DFT results

| Compound | Space group | System | Theory | Dilatation ΔV/V [%] |
|---|---|---|---|---|
| In5NAs3Sb | R3m | at 1 GPa | r²SCAN | -1.647 |
| CaLa2Ir | R3m | at 2 GPa | r²SCAN | -7.620 |
| Al3PAs2 | P3m1 | at 6 GPa | r²SCAN | -6.270 |
| wurtzite BAs | P63mc | at 12 GPa | r²SCAN | -7.011 |